Relaxed structures from a DFT study of an N dangling bond (backed by three Ga) near the interface of HfO2 on GaN(0001)

They can include metastable forms and reference structures, such as a clean host or a free molecule. Learned potentials proposed many of the starting structures, and made any amorphous part.

A reaction's end (Ga75H5Hf36N75O73, charge +1), relaxed in r2SCAN under constraints:
264
Lattice="11.4785 0 0 -0.4415 11.47 0 0.3635 -0.1144 23.3649" pbc="T T T"
N 6.724 0.397 0.1
N 0.574 1.525 0.142
N 8.932 2.571 0.056
N 5.784 3.318 0.083
N 2.569 3.932 0.08
N 10.991 4.703 0.13
N 4.904 6.34 0.074
N 1.849 7.01 0.115
N 10.252 7.849 0.093
N 0.988 10.213 0.134
N 7.001 8.616 0.2
N 4.169 9.318 0.23
N 3.721 0.873 0.338
N 8.02 5.609 0.258
N 9.325 10.9 0.342
Ga 4.375 4.527 0.707
Ga 0.552 8.391 0.713
Ga 8.818 9.05 0.732
Ga 8.484 0.817 0.801
Ga 2.249 2.162 0.843
Ga 10.731 2.881 0.781
Ga 7.547 3.763 0.787
Ga 1.281 5.242 0.786
Ga 9.846 6.087 0.826
Ga 2.773 10.509 0.837
Ga 5.424 1.591 0.924
Ga 6.634 6.835 0.931
Ga 3.571 7.564 0.882
Ga 5.845 10.056 0.861
Ga -0.345 11.34 1.011
N 4.455 4.544 2.703
N 1.371 5.287 2.746
N 0.52 8.359 2.712
N 8.889 9.108 2.728
N 8.476 0.739 2.762
N 5.387 1.513 2.835
N 2.289 2.211 2.778
N 10.691 2.971 2.758
N 7.585 3.79 2.753
N 9.786 6.073 2.774
N 6.671 6.829 2.836
N 3.588 7.587 2.809
N 5.833 9.95 2.809
N 2.73 10.625 2.795
N -0.368 11.386 2.895
Ga 6.725 0.244 3.449
Ga 3.615 0.944 3.42
Ga 8.917 2.512 3.411
Ga 5.807 3.315 3.405
Ga 2.708 4.022 3.384
Ga 11.096 4.771 3.399
Ga 8.028 5.565 3.427
Ga 4.897 6.303 3.427
Ga 1.807 7.073 3.402
Ga 10.231 7.865 3.39
Ga 7.139 8.636 3.418
Ga 4.07 9.379 3.422
Ga 0.979 10.102 3.45
Ga 9.312 10.885 3.424
Ga 0.519 1.723 3.451
N 2.715 4.038 5.346
N 6.713 0.219 5.384
N 3.608 0.969 5.364
N 0.511 1.744 5.391
N 8.912 2.51 5.372
N 5.815 3.293 5.354
N 11.102 4.797 5.364
N 8.021 5.575 5.377
N 4.918 6.333 5.372
N 1.822 7.09 5.364
N 10.225 7.865 5.357
N 7.141 8.627 5.371
N 4.056 9.381 5.373
N 0.959 10.136 5.395
N 9.333 10.907 5.374
Ga 8.474 0.722 6.022
Ga 5.38 1.494 5.975
Ga 2.285 2.25 5.989
Ga 10.673 3.025 6.032
Ga 7.586 3.788 5.998
Ga 4.481 4.553 5.992
Ga 1.387 5.309 6.004
Ga 9.79 6.085 6.01
Ga 6.686 6.851 6.01
Ga 3.589 7.605 6.006
Ga 0.501 8.357 6.028
Ga 8.901 9.129 6.029
Ga 5.819 9.899 6.011
Ga 2.73 10.654 6.006
Ga 11.103 11.421 6.003
N 5.391 1.485 7.913
N 2.289 2.26 7.934
N 4.494 4.561 7.936
N 11.545 -0.025 7.955
N 8.478 0.715 7.973
N 10.682 3.038 8.006
N 7.593 3.789 7.95
N 1.389 5.322 7.974
N 9.785 6.092 7.975
N 6.682 6.865 7.97
N 3.585 7.614 7.968
N 0.494 8.371 7.986
N 8.902 9.145 7.985
N 5.811 9.901 7.958
N 2.725 10.667 7.952
Ga 3.629 0.992 8.546
Ga 5.812 3.264 8.535
Ga 6.699 0.209 8.586
Ga 0.541 1.742 8.601
Ga 8.903 2.498 8.583
Ga 2.735 4.04 8.554
Ga 11.104 4.84 8.639
Ga 8.01 5.587 8.583
Ga 4.912 6.345 8.599
Ga 1.826 7.11 8.615
Ga 7.136 8.653 8.637
Ga 4.051 9.399 8.599
Ga 0.948 10.173 8.571
Ga 9.363 10.918 8.644
Ga 10.202 7.872 8.654
N 6.71 0.203 10.532
N 3.656 1.008 10.472
N 5.818 3.251 10.463
N 2.769 4.038 10.493
N 7.984 5.589 10.533
N 0.941 10.197 10.509
N 0.573 1.764 10.579
N 8.903 2.486 10.556
N 4.886 6.355 10.569
N 1.803 7.117 10.604
N 10.19 7.88 10.616
N 7.125 8.678 10.59
N 4.036 9.415 10.555
N 9.388 10.931 10.61
N 11.111 4.861 10.655
Ga 7.553 3.786 11.041
Ga 2.379 2.266 11.132
Ga 10.683 3.033 11.072
Ga 4.534 4.527 11.123
Ga 1.474 5.28 11.148
Ga 6.674 6.897 11.143
Ga 0.471 8.45 11.13
Ga 2.714 10.716 11.087
Ga 8.454 0.672 11.159
Ga 5.409 1.489 11.172
Ga 3.572 7.656 11.195
Ga 11.585 -0.02 11.262
Ga 9.704 6.12 11.301
Ga 5.78 9.94 11.257
Ga 8.883 9.16 11.356
O 10.61 2.836 12.931
O 7.512 3.695 12.91
H 8.849 9.259 12.908
O 2.497 11.049 12.868
O 5.404 1.27 12.984
O 2.519 2.398 13.03
O 4.823 4.24 12.953
O 2.079 5.284 12.963
O 6.413 6.927 12.989
O 0.626 8.648 13.009
O 0.332 0.105 13.14
O 8.329 0.636 13.082
O 9.231 6.249 13.073
O 3.389 7.893 13.085
O 5.648 9.943 13.118
Hf 8.82 2.503 13.884
Hf 1.544 7.069 13.898
Hf 0.705 1.96 13.98
Hf 6.469 5.132 14.075
Hf 3.922 0.842 14.162
Hf 5.136 8.058 14.183
Hf 3.374 4.382 14.347
Hf 1.223 10.222 14.34
O 4.713 6.061 14.61
Hf 6.863 11.12 14.577
O 11.439 6.014 14.68
O 8.935 4.145 15.042
Hf 9.428 6.233 15.008
O 6.784 9.057 14.998
O 1.881 0.845 15.173
O 1.489 3.437 15.213
O 3.081 10.473 15.164
O 10.452 1.879 15.367
O 2.424 5.943 15.445
O 7.724 1.751 15.484
O 3.996 2.555 15.451
O 1.451 8.309 15.494
O 5.573 0.391 15.559
O 7.429 6.362 15.576
O 6.017 4.135 15.767
O 11.317 10.201 15.803
O 8.512 10.775 15.876
O 4.291 8.408 16.131
O 9.687 7.99 16.235
Hf 0.694 4.983 16.328
Hf 10.689 0.215 16.669
Hf 6.016 2.268 16.654
Hf 7.816 8.895 16.664
O 9.981 5.308 16.84
Hf 9.359 3.185 16.886
Hf 4.19 10.402 16.855
Hf 2.503 2.236 17.002
Hf 2.958 7.182 17.017
Hf -0.019 8.629 17.178
O 6.212 10.165 17.208
O 4.642 5.899 17.304
O 2.411 4.351 17.384
Hf 6.677 5.505 17.411
O 0.731 6.639 17.51
O 0.827 1.253 17.553
O 7.53 3.493 17.567
O 11.353 3.662 17.635
O 3.554 0.562 17.666
O 6.896 7.539 17.914
O 2.084 8.984 17.868
O 9.775 1.473 18.031
O 4.405 2.856 18.116
O 10.641 10.244 18.206
O 6.169 0.991 18.347
O 8.214 9.613 18.679
Hf 3.832 4.779 18.782
Hf 10.384 5.639 18.849
O 8.413 5.825 18.793
O 4.388 10.055 18.918
O 3.059 6.778 19.076
O 10.428 7.675 19.12
Hf 11.475 2.283 19.197
Hf 6.415 10.616 19.203
O 5.861 4.889 19.251
O 2.024 2.809 19.406
Hf 4.449 1.165 19.513
O 10.035 3.758 19.65
Hf 7.931 7.609 19.708
Hf 2.836 9.057 19.734
Hf 9.639 10.508 19.964
O 11.403 0.585 20.326
O 6.445 8.957 20.435
O 2.336 10.839 20.441
O 8.384 0.225 20.451
O 5.571 2.559 20.689
O 5.755 0.13 20.787
O 1.245 5.276 20.774
O 1.348 8.014 20.838
O 3.835 4.789 20.93
O 9.045 8.768 21.009
O 9.996 5.945 21.067
O 3.999 8.03 21.107
Hf 6.119 4.467 21.164
O 6.891 6.497 21.158
O 3.063 1.681 21.303
O 11.6 2.875 21.305
O 7.909 3.497 21.287
Hf 10.835 7.836 21.297
O 11.132 9.898 21.305
Hf 1.999 3.517 21.379
Hf 2.642 6.544 21.383
Hf 7.125 1.417 21.547
Hf 1.362 -0.066 21.673
Hf 9.933 3.975 21.68
H 3.645 1.64 22.079
Hf 5.793 8.048 22.056
H 8.274 5.747 22.636
H 9.781 10.784 22.695
H 4.416 0.442 22.786

A reaction's end (Ga75H5Hf36N75O73, charge +1), relaxed in HSE06:
264
Lattice="11.4785 0 0 -0.4415 11.47 0 0.3635 -0.1144 23.3649" pbc="T T T"
N 6.734 0.396 0.12
N 8.934 2.549 0.077
N 5.77 3.317 0.068
N 2.561 3.935 0.089
N 4.898 6.357 0.07
N 1.845 7.012 0.09
N 10.243 7.835 0.099
N 0.566 1.509 0.17
N 10.98 4.687 0.159
N 6.994 8.618 0.2
N 4.168 9.32 0.229
N 0.965 10.2 0.156
N 8.007 5.605 0.279
N 3.649 0.903 0.366
N 9.324 10.895 0.364
Ga 4.368 4.536 0.697
Ga 0.548 8.377 0.718
Ga 8.814 9.043 0.74
Ga 8.479 0.805 0.84
Ga 10.73 2.864 0.817
Ga 7.537 3.754 0.783
Ga 1.279 5.247 0.773
Ga 9.832 6.078 0.842
Ga 2.777 10.532 0.803
Ga 5.384 1.569 0.883
Ga 2.243 2.168 0.872
Ga 6.625 6.837 0.933
Ga 3.557 7.572 0.873
Ga 5.838 10.058 0.862
Ga -0.35 11.328 1.054
N 7.572 3.783 2.75
N 4.444 4.546 2.696
N 1.361 5.291 2.74
N 0.51 8.355 2.714
N 8.881 9.104 2.733
N 8.467 0.735 2.787
N 5.367 1.508 2.808
N 2.264 2.223 2.807
N 10.678 2.966 2.778
N 9.776 6.069 2.784
N 6.66 6.829 2.835
N 3.577 7.587 2.802
N 5.825 9.948 2.808
N 2.722 10.628 2.779
N -0.378 11.383 2.925
Ga 6.704 0.246 3.443
Ga 3.6 0.947 3.412
Ga 8.902 2.512 3.421
Ga 5.791 3.306 3.389
Ga 2.697 4.029 3.385
Ga 11.091 4.772 3.4
Ga 8.014 5.56 3.425
Ga 4.885 6.303 3.42
Ga 1.8 7.071 3.398
Ga 10.223 7.862 3.392
Ga 7.127 8.634 3.417
Ga 4.057 9.381 3.41
Ga 0.981 10.097 3.447
Ga 9.3 10.878 3.439
Ga 0.508 1.724 3.473
N 5.804 3.289 5.343
N 2.708 4.04 5.347
N 6.7 0.219 5.379
N 3.599 0.968 5.359
N 0.502 1.742 5.406
N 8.902 2.51 5.378
N 11.095 4.795 5.364
N 8.012 5.571 5.374
N 4.91 6.329 5.365
N 1.815 7.088 5.359
N 10.218 7.863 5.356
N 7.131 8.625 5.369
N 4.047 9.38 5.365
N 0.955 10.133 5.392
N 9.324 10.903 5.383
Ga 8.462 0.72 6.017
Ga 5.369 1.494 5.97
Ga 2.28 2.25 5.986
Ga 10.663 3.024 6.031
Ga 7.571 3.786 5.993
Ga 4.474 4.55 5.987
Ga 1.38 5.308 5.999
Ga 9.782 6.081 6.002
Ga 6.677 6.847 6.001
Ga 3.583 7.604 5.996
Ga 0.496 8.356 6.02
Ga 8.892 9.124 6.024
Ga 5.809 9.899 6.001
Ga 2.725 10.655 6.001
Ga 11.097 11.415 6
N 5.383 1.483 7.908
N 2.286 2.258 7.931
N 7.582 3.787 7.946
N 4.489 4.556 7.933
N 5.804 9.899 7.948
N 2.72 10.669 7.948
N 11.542 -0.029 7.95
N 8.469 0.713 7.968
N 10.674 3.035 8.001
N 1.384 5.32 7.966
N 9.779 6.09 7.966
N 6.675 6.859 7.96
N 3.58 7.611 7.957
N 0.49 8.371 7.976
N 8.895 9.14 7.976
Ga 3.625 0.992 8.548
Ga 5.806 3.258 8.536
Ga 2.727 4.039 8.545
Ga 6.69 0.207 8.575
Ga 0.537 1.74 8.588
Ga 8.895 2.497 8.572
Ga 11.098 4.837 8.626
Ga 8.004 5.585 8.571
Ga 4.907 6.341 8.588
Ga 1.82 7.108 8.6
Ga 10.2 7.87 8.637
Ga 7.128 8.647 8.619
Ga 4.043 9.396 8.585
Ga 0.945 10.171 8.564
Ga 9.358 10.914 8.626
N 6.702 0.198 10.52
N 3.654 1.01 10.48
N 8.898 2.486 10.544
N 5.815 3.239 10.467
N 2.758 4.039 10.486
N 7.982 5.587 10.521
N 4.025 9.411 10.54
N 0.941 10.196 10.502
N 0.571 1.763 10.561
N 11.108 4.855 10.635
N 4.88 6.347 10.558
N 1.798 7.116 10.584
N 10.193 7.88 10.595
N 7.12 8.667 10.57
N 9.387 10.928 10.588
Ga 7.551 3.786 11.03
Ga 8.453 0.667 11.127
Ga 2.37 2.268 11.126
Ga 10.681 3.029 11.053
Ga 4.524 4.519 11.107
Ga 1.463 5.285 11.133
Ga 6.67 6.889 11.13
Ga 0.471 8.447 11.117
Ga 2.71 10.716 11.085
Ga 11.581 -0.017 11.241
Ga 5.409 1.476 11.191
Ga 3.563 7.651 11.176
Ga 5.774 9.928 11.222
Ga 9.71 6.119 11.271
Ga 8.881 9.156 11.325
O 10.61 2.816 12.909
O 7.511 3.707 12.905
O 4.78 4.199 12.937
H 8.843 9.252 12.882
O 2.498 11.054 12.868
O 8.337 0.629 13.041
O 5.425 1.21 13.01
O 2.493 2.423 13.028
O 2.032 5.299 12.96
O 9.294 6.249 13.049
O 6.412 6.9 12.978
O 0.638 8.641 12.997
O 0.333 0.117 13.117
O 3.382 7.883 13.066
O 5.64 9.915 13.081
Hf 8.812 2.491 13.853
Hf 1.551 7.082 13.919
Hf 0.694 1.964 13.98
Hf 6.405 5.102 14.061
Hf 3.916 0.817 14.194
Hf 5.13 8.045 14.156
Hf 3.321 4.361 14.32
Hf 1.198 10.239 14.317
Hf 6.803 11.136 14.503
O 4.677 6.032 14.571
O 11.447 6.047 14.727
O 9.024 4.115 15.024
Hf 9.421 6.201 14.975
O 6.744 9.086 14.992
O 1.872 0.842 15.154
O 1.457 3.448 15.23
O 3.047 10.468 15.172
O 7.669 1.738 15.394
O 10.433 1.852 15.355
O 3.972 2.542 15.447
O 2.422 5.944 15.457
O 7.425 6.292 15.521
O 1.407 8.343 15.506
O 5.557 0.332 15.583
O 11.249 10.204 15.743
O 6.006 4.11 15.768
O 8.433 10.807 15.904
O 4.284 8.361 16.067
O 9.647 7.994 16.207
Hf 0.707 5.011 16.364
Hf 6.03 2.234 16.636
Hf 10.66 0.208 16.664
Hf 7.764 8.945 16.661
Hf 9.403 3.188 16.861
O 9.986 5.331 16.853
Hf 4.099 10.319 16.9
Hf 2.504 2.23 17.022
Hf 2.992 7.157 17.055
Hf 11.38 8.594 17.072
O 4.666 5.895 17.308
O 6.101 10.032 17.309
O 2.417 4.349 17.413
Hf 6.703 5.467 17.385
O 0.805 1.255 17.527
O 7.569 3.474 17.515
O 0.784 6.702 17.509
O 3.554 0.57 17.647
O 11.342 3.692 17.678
O 2.361 9.038 17.849
O 6.969 7.484 17.868
O 9.777 1.481 18.014
O 4.423 2.832 18.115
O 10.66 10.201 18.173
O 6.247 0.997 18.321
O 8.214 9.611 18.668
Hf 3.882 4.755 18.781
O 8.392 5.748 18.848
Hf 10.339 5.583 18.887
O 4.339 10.298 19.044
O 3.08 6.722 19.111
O 10.356 7.62 19.126
Hf 11.483 2.247 19.207
O 5.895 4.878 19.23
Hf 6.434 10.63 19.24
O 2.019 2.726 19.406
Hf 4.527 1.12 19.478
O 10.078 3.713 19.713
Hf 7.935 7.589 19.681
Hf 2.833 9.154 19.807
Hf 9.645 10.456 19.945
O 11.368 0.542 20.317
O 6.433 8.921 20.393
O 8.447 0.196 20.458
O 2.278 10.915 20.546
O 5.752 2.561 20.635
O 5.862 0.158 20.818
O 1.288 5.218 20.833
O 1.339 8.001 20.783
O 3.886 4.77 20.923
O 9.04 8.73 21.003
Hf 6.206 4.463 21.141
O 10.048 5.903 21.094
O 3.987 8.088 21.108
O 6.904 6.502 21.162
O 3.452 1.853 21.284
O 11.671 2.807 21.334
O 7.991 3.527 21.348
Hf 2.667 6.531 21.328
Hf 10.827 7.798 21.301
O 11.102 9.865 21.333
Hf 2.067 3.464 21.371
Hf 7.226 1.42 21.567
Hf 1.26 -0.098 21.739
H 4.239 2.23 21.708
Hf 10.015 3.941 21.733
Hf 5.8 8.049 22.056
H 4.033 0.767 22.716
H 8.283 5.727 22.653
H 9.753 10.787 22.718

A reaction's end (Ga75H5Hf36N75O73, charge +1), relaxed in HSE06:
264
Lattice="11.4785 0 0 -0.4415 11.47 0 0.3635 -0.1144 23.3649" pbc="T T T"
N 6.733 0.395 0.12
N 8.933 2.548 0.077
N 5.768 3.316 0.069
N 2.56 3.934 0.09
N 4.896 6.356 0.07
N 1.843 7.011 0.089
N 10.242 7.833 0.099
N 0.565 1.509 0.171
N 10.978 4.686 0.16
N 6.993 8.618 0.199
N 4.167 9.319 0.229
N 0.964 10.2 0.156
N 8.005 5.604 0.279
N 3.647 0.902 0.366
N 9.322 10.894 0.365
Ga 4.367 4.535 0.697
Ga 0.547 8.376 0.718
Ga 8.813 9.042 0.74
Ga 8.478 0.804 0.841
Ga 10.729 2.863 0.818
Ga 7.535 3.753 0.784
Ga 1.277 5.247 0.772
Ga 9.83 6.077 0.842
Ga 2.776 10.531 0.803
Ga 5.382 1.568 0.883
Ga 2.242 2.167 0.873
Ga 6.623 6.836 0.933
Ga 3.556 7.571 0.873
Ga 5.837 10.057 0.862
Ga -0.351 11.327 1.054
N 4.443 4.545 2.696
N 1.359 5.29 2.74
N 0.509 8.354 2.713
N 8.879 9.103 2.733
N 8.466 0.733 2.788
N 5.366 1.508 2.808
N 2.263 2.222 2.808
N 10.677 2.965 2.778
N 7.571 3.782 2.75
N 9.774 6.068 2.784
N 6.659 6.828 2.835
N 3.576 7.586 2.802
N 5.824 9.947 2.808
N 2.721 10.627 2.779
N -0.38 11.382 2.925
Ga 6.702 0.244 3.443
Ga 3.598 0.946 3.412
Ga 8.9 2.511 3.421
Ga 5.789 3.305 3.389
Ga 2.695 4.028 3.385
Ga 11.09 4.771 3.4
Ga 8.012 5.559 3.425
Ga 4.884 6.302 3.42
Ga 1.799 7.07 3.398
Ga 10.221 7.861 3.392
Ga 7.126 8.633 3.417
Ga 4.056 9.38 3.41
Ga 0.98 10.096 3.447
Ga 9.299 10.877 3.439
Ga 0.507 1.723 3.473
N 5.802 3.288 5.343
N 2.706 4.039 5.347
N 6.699 0.218 5.379
N 3.598 0.967 5.359
N 0.5 1.741 5.406
N 8.9 2.509 5.378
N 11.094 4.793 5.364
N 8.01 5.57 5.373
N 4.908 6.328 5.365
N 1.814 7.087 5.359
N 10.217 7.862 5.356
N 7.13 8.624 5.368
N 4.045 9.379 5.365
N 0.954 10.132 5.392
N 9.323 10.902 5.382
Ga 8.46 0.719 6.017
Ga 5.367 1.492 5.97
Ga 2.279 2.249 5.986
Ga 10.661 3.023 6.031
Ga 7.57 3.785 5.993
Ga 4.473 4.549 5.987
Ga 1.379 5.307 5.999
Ga 9.78 6.08 6.002
Ga 6.675 6.846 6.001
Ga 3.581 7.603 5.996
Ga 0.495 8.355 6.02
Ga 8.89 9.123 6.024
Ga 5.807 9.897 6.001
Ga 2.723 10.653 6.001
Ga 11.096 11.414 6
N 11.54 -0.03 7.95
N 5.381 1.482 7.908
N 2.284 2.257 7.931
N 7.581 3.785 7.945
N 4.487 4.555 7.933
N 5.802 9.898 7.948
N 2.719 10.668 7.948
N 8.468 0.712 7.968
N 10.673 3.034 8.001
N 1.382 5.319 7.966
N 9.777 6.088 7.965
N 6.673 6.858 7.96
N 3.579 7.61 7.957
N 0.489 8.37 7.976
N 8.893 9.139 7.976
Ga 3.623 0.991 8.547
Ga 5.804 3.257 8.535
Ga 2.725 4.038 8.545
Ga 6.688 0.206 8.574
Ga 0.535 1.738 8.587
Ga 8.894 2.496 8.571
Ga 11.097 4.836 8.625
Ga 8.002 5.584 8.57
Ga 4.905 6.34 8.587
Ga 1.819 7.107 8.6
Ga 10.198 7.869 8.636
Ga 7.127 8.646 8.619
Ga 4.041 9.395 8.584
Ga 0.943 10.17 8.564
Ga 9.357 10.913 8.626
N 6.701 0.197 10.519
N 3.653 1.009 10.479
N 8.897 2.485 10.544
N 5.814 3.237 10.466
N 2.756 4.038 10.485
N 7.98 5.586 10.521
N 4.024 9.41 10.539
N 0.939 10.195 10.502
N 0.569 1.762 10.56
N 11.107 4.854 10.634
N 4.878 6.346 10.558
N 1.796 7.115 10.583
N 10.192 7.879 10.594
N 7.119 8.666 10.57
N 9.385 10.927 10.588
Ga 7.55 3.785 11.03
Ga 8.451 0.666 11.127
Ga 2.368 2.268 11.125
Ga 10.68 3.028 11.052
Ga 4.523 4.518 11.106
Ga 1.462 5.284 11.132
Ga 6.668 6.888 11.129
Ga 0.47 8.446 11.116
Ga 2.709 10.715 11.084
Ga 11.58 -0.018 11.24
Ga 5.408 1.475 11.191
Ga 3.561 7.65 11.175
Ga 5.773 9.927 11.221
Ga 9.709 6.118 11.27
Ga 8.879 9.154 11.324
O 10.608 2.815 12.908
O 7.509 3.706 12.904
O 4.778 4.197 12.936
H 8.841 9.25 12.882
O 2.496 11.053 12.867
O 8.336 0.628 13.04
O 5.425 1.208 13.009
O 2.491 2.422 13.027
O 2.03 5.298 12.959
O 9.293 6.248 13.048
O 6.411 6.898 12.977
O 0.636 8.641 12.996
O 0.332 0.116 13.116
O 3.38 7.883 13.065
O 5.637 9.914 13.079
Hf 8.81 2.489 13.851
Hf 1.549 7.081 13.918
Hf 0.693 1.963 13.979
Hf 6.402 5.101 14.06
Hf 3.915 0.816 14.193
Hf 5.128 8.044 14.155
Hf 3.317 4.36 14.318
Hf 1.197 10.238 14.316
Hf 6.801 11.135 14.501
O 4.674 6.03 14.57
O 11.445 6.047 14.727
O 9.024 4.114 15.023
Hf 9.418 6.199 14.973
O 6.743 9.085 14.99
O 1.871 0.841 15.153
O 1.454 3.448 15.229
O 3.046 10.466 15.171
O 7.668 1.737 15.393
O 10.432 1.85 15.354
O 3.971 2.541 15.445
O 2.42 5.943 15.455
O 7.423 6.29 15.52
O 1.405 8.343 15.505
O 5.556 0.331 15.582
O 11.247 10.203 15.741
O 6.005 4.109 15.767
O 8.431 10.806 15.904
O 4.284 8.358 16.064
O 9.644 7.993 16.205
Hf 0.705 5.011 16.363
Hf 6.029 2.232 16.634
Hf 10.658 0.206 16.664
Hf 7.761 8.944 16.66
Hf 9.402 3.186 16.86
O 9.984 5.331 16.852
Hf 4.097 10.316 16.9
Hf 2.503 2.229 17.019
Hf 2.992 7.154 17.054
Hf 11.376 8.592 17.068
O 4.665 5.893 17.308
O 6.098 10.029 17.309
O 2.415 4.348 17.411
Hf 6.701 5.465 17.384
O 0.804 1.255 17.526
O 7.568 3.473 17.514
O 0.784 6.703 17.507
O 3.552 0.569 17.646
O 11.339 3.692 17.678
O 2.367 9.037 17.848
O 6.968 7.483 17.867
O 9.776 1.48 18.013
O 4.422 2.83 18.114
O 10.66 10.199 18.172
O 6.246 0.996 18.32
O 8.212 9.61 18.667
Hf 3.879 4.752 18.782
O 8.388 5.746 18.849
Hf 10.334 5.58 18.887
O 4.338 10.3 19.044
O 3.078 6.717 19.111
O 10.353 7.617 19.125
Hf 11.483 2.247 19.206
O 5.893 4.875 19.23
Hf 6.433 10.63 19.24
O 2.017 2.729 19.406
Hf 4.526 1.118 19.476
O 10.076 3.711 19.714
Hf 7.933 7.588 19.681
Hf 2.833 9.153 19.806
Hf 9.644 10.455 19.944
O 11.368 0.541 20.316
O 6.431 8.92 20.393
O 8.446 0.195 20.458
O 2.276 10.913 20.545
O 5.749 2.56 20.636
O 5.862 0.157 20.817
O 1.286 5.217 20.838
O 1.338 8 20.781
O 3.884 4.769 20.923
O 9.039 8.729 21.001
Hf 6.204 4.462 21.141
O 10.046 5.902 21.094
O 3.986 8.087 21.107
O 6.902 6.501 21.161
O 3.449 1.85 21.283
O 11.67 2.805 21.335
O 7.989 3.526 21.348
Hf 2.666 6.53 21.327
Hf 10.826 7.797 21.3
O 11.101 9.864 21.332
Hf 2.065 3.463 21.373
Hf 7.225 1.419 21.568
Hf 1.259 -0.099 21.739
H 4.237 2.226 21.706
Hf 10.013 3.94 21.734
Hf 5.799 8.048 22.056
H 4.03 0.768 22.716
H 8.281 5.725 22.653
H 9.752 10.785 22.718
